Calculated properties

monoclinic HfO2 (space group P21/c), Ta on Hf's site next to Y on Hf's site, in its lowest form at each charge by HSEsol (remark: not checked against measurements) -> relaxation volume of the defect with charge +1, electron chemical potential at the VBM 1.8 Å^3, relaxation volume (charge state +1, electron reservoir at the CBM) 3.7 Å^3
theta-Al2O3 (space group C2/m), Hf on Al's site next to interstitial H, in its lowest form at each charge by DD-r²SCAN (remark: not checked against measurements) -> relaxation volume in charge state 0 14.0 Å^3, strain derivative of the formation energy in charge state 0 under tensile biaxial strain in the (001) plane -347 meV/%, slope of defect formation energy vs. axial tensile strain, uniaxial stress in the [100] direction, q = 0 -110 meV/%
cubic calcium fluoride (space group Fm$\bar{3}$m, no. 225), lanthanum atom occupying a calcium lattice site complexed with a lanthanum atom occupying a calcium lattice site (La$_{\mathrm{Ca}}$–La$_{\mathrm{Ca}}$), lowest-energy configuration for each charge state by r2SCAN (remark: the spin is unsure; not checked against measurements) -> relaxation volume in charge state 0 24.3 Å^3
hexagonal Ti$_{2}$AlC (space group P6$_{3}$/mmc, no. 194), fluorine interstitial defect (F$_{\mathrm{i}}$), lowest-energy site, F coordinated by 3 Al and 2 Ti by r2SCAN (remark: rough, from a coarse k-mesh) -> V$_{rel}$ 0.9 Å^3
tetragonal rutile tin dioxide, bismuth atom occupying a tin lattice site (Bi$_{\mathrm{Sn}}$), lowest-energy configuration for each charge state by r2SCAN (remark: not checked against measurements) -> relaxation volume of the defect with charge +1, electron chemical potential at the VBM 3.3 Å^3, relaxation volume (charge state +1, electron reservoir at the CBM) 11.8 Å^3, gradient of formation energy against tensile biaxial strain, (001) plane, charge +1, p-type limit (E$_{F}$ at VBM) -27 meV/%, formation energy strain slope, uniaxial tension ∥ [100], q = +1, E$_{F}$ − E$_{VBM}$ = 0 -5 meV/%
α-quartz SiO2 (space group P3221), Al on Si's site next to C on Si's site, in its lowest form at each charge by r2SCAN (remark: not checked against measurements) -> relaxation volume in charge state 0 1.4 Å^3
CuAu-I ordered InGaAs$_{2}$ (space group P$\bar{4}$m2, no. 115), vacancy on the gallium sublattice complexed with a tellurium atom occupying an arsenic lattice site (V$_{\mathrm{Ga}}$–Te$_{\mathrm{As}}$), alloy with ordered site occupancies, energetically preferred defect structure taken separately for each charge by r2SCAN (remark: not checked against measurements) -> relaxation volume of the defect with charge -1, electron chemical potential at the VBM -3.5 Å^3, relaxation volume (charge state -1, electron reservoir at the CBM) -18.9 Å^3, gradient of formation energy against tensile biaxial strain, (001) plane, charge -1, p-type limit (E$_{F}$ at VBM) 12 meV/%, strain coefficient of the formation energy (tension positive) for uniaxial loading along [100] of the tetragonal cell with free lateral relaxation, most negative or least positive over orientations, charge -1, Fermi level at E$_{V}$ -6 meV/%, max. dE_f/dε over orientations (uniaxial stress ∥ [100], tetragonal cell, tensile ε > 0, q = -1, E$_{F}$ = E$_{VBM}$) 17 meV/%
wurtzite gallium nitride, vacancy on the nitrogen sublattice complexed with a zinc atom occupying a gallium lattice site (V$_{\mathrm{N}}$–Zn$_{\mathrm{Ga}}$), lowest-energy configuration for each charge state by DD-r²SCAN (remark: not checked against measurements) -> relaxation volume in charge state 0 -1.3 Å^3, strain derivative of the formation energy in charge state 0 under tensile biaxial strain in the (001) plane 38 meV/%, slope of defect formation energy vs. axial tensile strain, uniaxial stress in the [100] direction, q = 0 13 meV/%
zinc-blende gallium phosphide (space group F$\bar{4}$3m, no. 216), hydrogen interstitial defect complexed with a zinc atom occupying a gallium lattice site (H$_{\mathrm{i}}$–Zn$_{\mathrm{Ga}}$), lowest-energy configuration for each charge state by r2SCAN (remark: not checked against measurements) -> relaxation volume in charge state 0 8.8 Å^3, strain derivative of the formation energy in charge state 0 under tensile biaxial strain in the (001) plane -55 meV/%, strain sensitivity of the defect formation energy under [110] uniaxial tensile stress, signed minimum over orientations (q = 0) -36 meV/%, rate of change of the formation energy with uniaxial-stress tensile strain along [110], q = 0, highest value over orientations -18 meV/%
orthorhombic rhodium silicide (space group Pnma, no. 62), C$_{\mathrm{i}}$ diffusion, rate-limiting transition state for 3D diffusion, C with 2 Si and 2 Rh neighbors by r2SCAN (remark: rough, from a coarse k-mesh) -> V$_{rel}$ 11.1 Å^3
CoSi2 (space group Fm-3m), B trapped at a vacancy of Co, B next to 8 Si by r2SCAN (remark: rough, from a coarse k-mesh) -> V$_{rel}$ -4.4 Å^3
diamond (carbon), vanadium interstitial defect, at the global minimum of its migration energy profile by PBEsol (remark: the same calculation in r2SCAN missed its lab check) -> relaxation volume of the defect with charge +1, electron chemical potential at the VBM 18.1 Å^3, relaxation volume (charge state +1, electron reservoir at the CBM) 18.9 Å^3
zinc-blende gallium arsenide, nitrogen interstitial defect (N$_{\mathrm{i}}$), lowest-energy configuration for each charge state by HSE06 (remark: the spin is unsure) -> relaxation volume of the defect with charge +1, electron chemical potential at the VBM 12.3 Å^3, relaxation volume (charge state +1, electron reservoir at the CBM) 31.2 Å^3, min. slope of formation energy vs. (001) biaxial tensile strain across orientational variants of the defect, q = +1, E$_{F}$ = VBM -140 meV/%, biaxial strain coefficient of the defect formation energy ((001) plane, tensile positive), highest value over all orientations, charge state +1, Fermi energy at the valence-band edge 89 meV/%, dE_f/dε for uniaxial stress ∥ [110] (ε > 0 in tension, q = +1, E$_{F}$ = E$_{VBM}$, min. over orientations) -69 meV/%, maximum strain derivative of the defect formation energy over orientations, uniaxial tension along [110], charge state +1, Fermi level at the VBM 107 meV/%
wurtzite AlN (space group P63mc), C on N's site next to S on N's site, in its lowest form at each charge by r2SCAN (remark: the pair may not be bound; not checked against measurements) -> relaxation volume of the defect with charge +2, electron chemical potential at the VBM 14.3 Å^3, relaxation volume (charge state +2, electron reservoir at the CBM) 27.8 Å^3, gradient of formation energy against tensile biaxial strain, (001) plane, charge +2, p-type limit (E$_{F}$ at VBM) -221 meV/%, dE_f/dε for uniaxial stress ∥ [100] (ε > 0 in tension, q = +2, E$_{F}$ = E$_{VBM}$, min. over orientations) -100 meV/%, maximum strain derivative of the defect formation energy over orientations, uniaxial tension along [100], charge state +2, Fermi level at the VBM -68 meV/%
3C-silicon carbide, boron atom occupying a carbon lattice site complexed with an aluminum atom occupying a silicon lattice site (B$_{\mathrm{C}}$–Al$_{\mathrm{Si}}$), lowest-energy configuration for each charge state by DD-r²SCAN (remark: not checked against measurements) -> relaxation volume of the defect with charge -1, electron chemical potential at the VBM 8.5 Å^3, relaxation volume (charge state -1, electron reservoir at the CBM) 8.8 Å^3, gradient of formation energy against tensile biaxial strain, (001) plane, charge -1, p-type limit (E$_{F}$ at VBM) -168 meV/%, dE_f/dε for uniaxial stress ∥ [110] (ε > 0 in tension, q = -1, E$_{F}$ = E$_{VBM}$, min. over orientations) -118 meV/%, maximum strain derivative of the defect formation energy over orientations, uniaxial tension along [110], charge state -1, Fermi level at the VBM -61 meV/%
hexagonal niobium nitride (space group P$\bar{6}$m2, no. 187), fluorine trapped by the niobium vacancy, F coordination: 2 Nb + 4 N by r2SCAN (remark: rough, from a coarse k-mesh) -> V$_{rel}$ 0.2 Å^3
diamond cubic silicon, iron interstitial defect complexed with a substitutional gallium atom (Fe$_{\mathrm{i}}$–Ga$_{\mathrm{Si}}$), lowest-energy configuration for each charge state by r2SCAN -> relaxation volume in charge state 0 5.6 Å^3, strain derivative of the formation energy in charge state 0 under tensile biaxial strain in the (001) plane -43 meV/%, strain sensitivity of the defect formation energy under [110] uniaxial tensile stress, signed minimum over orientations (q = 0) -25 meV/%, rate of change of the formation energy with uniaxial-stress tensile strain along [110], q = 0, highest value over orientations -16 meV/%
HZO (space group Pc, no. 7), tungsten atom occupying a hafnium lattice site complexed with a strontium atom occupying a hafnium lattice site (W$_{\mathrm{Hf}}$–Sr$_{\mathrm{Hf}}$), alloy with ordered site occupancies, energetically preferred defect structure taken separately for each charge by HSE06 (remark: not checked against measurements) -> relaxation volume in charge state 0 9.4 Å^3, strain derivative of the formation energy in charge state 0 under tensile biaxial strain in the (001) plane -175 meV/%, slope of defect formation energy vs. axial tensile strain, uniaxial stress in the [100] direction, q = 0 -59 meV/%
zinc-blende indium phosphide, vacancy on the indium sublattice complexed with a sulfur atom occupying a phosphorus lattice site (V$_{\mathrm{In}}$–S$_{\mathrm{P}}$), lowest-energy configuration for each charge state by HSE06 -> relaxation volume of the defect with charge -2, electron chemical potential at the VBM -17.8 Å^3, relaxation volume (charge state -2, electron reservoir at the CBM) -46.2 Å^3, gradient of formation energy against tensile biaxial strain, (001) plane, charge -2, p-type limit (E$_{F}$ at VBM) 72 meV/%, dE_f/dε for uniaxial stress ∥ [110] (ε > 0 in tension, q = -2, E$_{F}$ = E$_{VBM}$, min. over orientations) 31 meV/%, maximum strain derivative of the defect formation energy over orientations, uniaxial tension along [110], charge state -2, Fermi level at the VBM 40 meV/%
hexagonal Al$_{3}$Y (space group P6$_{3}$/mmc, no. 194), vacancy on the aluminum sublattice complexed with an oxygen interstitial defect (V$_{\mathrm{Al}}$–O$_{\mathrm{i}}$), in a hole beside the vacant site by r2SCAN -> ΔV$_{rel}$, 288-site supercell -0.1 Å^3, nearest defect atom–Al distance 1.87 Å, offset of the O atom from the centre of the vacant lattice site 2.42 Å, Bader net charge of the oxygen atom forming the defect -1.73 e
cubic magnesium oxide (space group Fm$\bar{3}$m, no. 225), gallium atom occupying a magnesium lattice site complexed with an aluminum atom occupying a magnesium lattice site (Ga$_{\mathrm{Mg}}$–Al$_{\mathrm{Mg}}$), lowest-energy configuration for each charge state by r2SCAN (remark: the pair may not be bound; not checked against measurements) -> relaxation volume of the defect with charge +2, electron chemical potential at the VBM -2.1 Å^3, relaxation volume (charge state +2, electron reservoir at the CBM) 17.5 Å^3, min. slope of formation energy vs. (001) biaxial tensile strain across orientational variants of the defect, q = +2, E$_{F}$ = VBM 26 meV/%, biaxial strain coefficient of the defect formation energy ((001) plane, tensile positive), highest value over all orientations, charge state +2, Fermi energy at the valence-band edge 32 meV/%, dE_f/dε for uniaxial stress ∥ [110] (ε > 0 in tension, q = +2, E$_{F}$ = E$_{VBM}$, min. over orientations) 6 meV/%, maximum strain derivative of the defect formation energy over orientations, uniaxial tension along [110], charge state +2, Fermi level at the VBM 18 meV/%
cubic Mo$_{3}$Al (space group Pm$\bar{3}$n, no. 223), argon trapped by the aluminum vacancy, Ar coordinated by 12 Mo by r2SCAN (remark: rough, from a coarse k-mesh) -> V$_{rel}$ 6.1 Å^3
cubic platinum (space group Fm$\bar{3}$m, no. 225), sulfur interstitial defect (S$_{\mathrm{i}}$), competing low-energy geometry, S–Pt coordination number 6, d(S–nearest ideal Pt site) = 1.97 Å by r2SCAN (remark: run without spin, though r2SCAN would give the crystal moments; rough, from a coarse k-mesh) -> V$_{rel}$ 21.1 Å^3
zircon-type hafnium silicate, vacancy on the hafnium sublattice complexed with a silicon antisite on the hafnium site (V$_{\mathrm{Hf}}$–Si$_{\mathrm{Hf}}$), lowest-energy configuration for each charge state by DD-r²SCAN (remark: not checked against measurements) -> relaxation volume of the defect with charge -2, electron chemical potential at the VBM 7.5 Å^3, relaxation volume (charge state -2, electron reservoir at the CBM) -0.3 Å^3, gradient of formation energy against tensile biaxial strain, (001) plane, charge -2, p-type limit (E$_{F}$ at VBM) -14 meV/%, dE_f/dε for uniaxial stress ∥ [100] (ε > 0 in tension, q = -2, E$_{F}$ = E$_{VBM}$, min. over orientations) -55 meV/%, maximum strain derivative of the defect formation energy over orientations, uniaxial tension along [100], charge state -2, Fermi level at the VBM 42 meV/%
tetragonal Ru$_{2}$Al$_{3}$ (space group I4/mmm, no. 139), carbon trapped by the ruthenium vacancy, C coordinated by 4 Ru and 1 Al, one Al displaced from its lattice site onto the Ru sublattice by r2SCAN (remark: rough, from a coarse k-mesh) -> V$_{rel}$ 1.1 Å^3
cubic yttrium oxide, vacancy on the yttrium sublattice complexed with a magnesium atom occupying an yttrium lattice site (V$_{\mathrm{Y}}$–Mg$_{\mathrm{Y}}$), at the global minimum of its migration energy profile by PBEsol (remark: the pair may not be bound; a rival form or path lies close; not checked against measurements) -> relaxation volume of the defect with charge -4, electron chemical potential at the VBM 10.1 Å^3, relaxation volume (charge state -4, electron reservoir at the CBM) -6.2 Å^3
cubic cobalt (space group Fm$\bar{3}$m, no. 225), argon interstitial defect (Ar$_{\mathrm{i}}$), ferromagnetic, a further low-energy configuration, Ar takes over an Co site and displaces the original Co atom, Ar surrounded by 13 Co, host Co pushed off the lattice sites, 0.08 Å from the nearest ideal Co position by RPBE (remark: rough, from a coarse k-mesh) -> V$_{rel}$ 31.3 Å^3
sphalerite (zinc sulfide), vacancy on the zinc sublattice complexed with an aluminum atom occupying a zinc lattice site (V$_{\mathrm{Zn}}$–Al$_{\mathrm{Zn}}$), at the global minimum of its migration energy profile by PBEsol (remark: not checked against measurements) -> relaxation volume of the defect with charge -1, electron chemical potential at the VBM -10.5 Å^3, relaxation volume (charge state -1, electron reservoir at the CBM) -19.3 Å^3
A-lanthanum oxide, tantalum interstitial defect (Ta$_{\mathrm{i}}$), at the global minimum of its migration energy profile by HSE06 (remark: a rival form or path lies close; not checked against measurements) -> relaxation volume of the defect with charge +2, electron chemical potential at the VBM 17.2 Å^3, relaxation volume (charge state +2, electron reservoir at the CBM) 18.9 Å^3
Si2N2O (space group Cmc21), Al on Si's site next to F on O's site, in its lowest form at each charge by HSE06 (remark: the pair may not be bound; not checked against measurements) -> relaxation volume of the defect with charge -2, electron chemical potential at the VBM 7.3 Å^3, relaxation volume (charge state -2, electron reservoir at the CBM) -11.2 Å^3, gradient of formation energy against tensile biaxial strain, (001) plane, charge -2, p-type limit (E$_{F}$ at VBM) -68 meV/%, formation energy strain slope, uniaxial tension ∥ [100], q = -2, E$_{F}$ − E$_{VBM}$ = 0 -26 meV/%
tetragonal iridium oxide (space group P4$_{2}$/mnm, no. 136), P$_{\mathrm{i}}$ diffusion, P in 3-fold O coordination at the rate-determining saddle point for three-dimensional diffusion by r2SCAN (remark: rough, from a coarse k-mesh) -> V$_{rel}$ 17.9 Å^3
rhombohedral lanthanum aluminate (space group R$\bar{3}$c, no. 167), nickel atom occupying an aluminum lattice site (Ni$_{\mathrm{Al}}$), lowest-energy configuration for each charge state by HSE06 (remark: rough, as the host's stress is far from linear; not checked against measurements) -> relaxation volume of the defect with charge -1, electron chemical potential at the VBM 7.5 Å^3, relaxation volume (charge state -1, electron reservoir at the CBM) 9.0 Å^3